Simulation summary

## orthorhombic Al2AgCu5 (Pbam, orthorhombic)
r2SCAN results
mean Bader charge (Cu): -0.44 e
mean Bader charge (Ag): -0.75 e
mean Bader charge (Al): 1.48 e

## ScGaCr2O6 (R3)
r²SCAN+U results
bulk modulus: 221 GPa

## monoclinic PdGeSe3 (C2/m, monoclinic)
r²SCAN + SOC results
valence spin splitting: 0.00 meV
valence spin splitting coefficient α: 0.00 eV Å
conduction spin splitting: 0.00 meV
conduction spin splitting coefficient α: 0.00 eV Å

## Cs2MgVF6 (Fm-3m)
r²SCAN+U results
nearest neighbours (Mg–F): 2.07 Å
nearest neighbours (V–F): 2.16 Å
nearest neighbours (Cs–F): 2.99 Å

## tetragonal Ir4Ge5 (P-4c2, tetragonal)
r2SCAN results
distance to the next valence band: 0.76 eV

## CaRhIr2Al4 (R-3m)
r2SCAN results
plasma frequency: 3.46 eV
rms Fermi velocity: 7.92 ×10⁵ m/s
resistivity times mean free path: 34.8 ×10⁻¹⁶ Ω m²
lowest plasma frequency: 1.28 eV
highest plasma frequency: 4.14 eV
resistivity times mean free path along best axis: 24.9 ×10⁻¹⁶ Ω m²

## Sc2Ni3Zn4 (Fmmm)
r2SCAN results
plasma frequency: 3.68 eV
rms Fermi velocity: 4.25 ×10⁵ m/s
resistivity times mean free path: 17.2 ×10⁻¹⁶ Ω m²
lowest plasma frequency: 2.59 eV
highest plasma frequency: 5.05 eV
resistivity times mean free path along best axis: 9.91 ×10⁻¹⁶ Ω m²

## orthorhombic barium triselenide (P2_12_12, orthorhombic)
r²SCAN+rVV10 results
bulk over shear modulus: 1.65
longitudinal sound speed: 3.32 km/s
transverse sound speed: 1.92 km/s
mean sound speed: 2.13 km/s
Debye temperature: 204 K
minimum lattice thermal conductivity: 0.41 W/(m K)